Calculated properties

hexagonal La2O3 (P-3m1), Al on La's site next to a vacancy of O, charge +2, on the O site with 6 La at 2.73 Å and the O site with 4 La at 2.37 to 2.45 Å by DFT-r2SCAN (remark: such values missed their lab check, which had only other elements) → La 3d initial-state CLS (binding-energy scale, perfect-crystal reference) of one atom at a distance of 2.0 Å from the defect centre 0.19 eV, La 3d initial-state CLS (binding-energy scale, perfect-crystal reference) of one atom at a distance of 2.3 Å from the defect centre 0.21 eV, La 3d initial-state CLS (binding-energy scale, perfect-crystal reference) of one atom at a distance of 2.9 Å from the defect centre 0.09 eV, La 3d initial-state CLS (binding-energy scale, perfect-crystal reference) of one atom at a distance of 3.5 Å from the defect centre 0.25 eV, La 3d initial-state CLS (binding-energy scale, perfect-crystal reference) of one atom at a distance of 3.6 Å from the defect centre 0.44 eV, La 3d initial-state CLS (binding-energy scale, perfect-crystal reference) of one atom at a distance of 3.9 Å from the defect centre 0.43 eV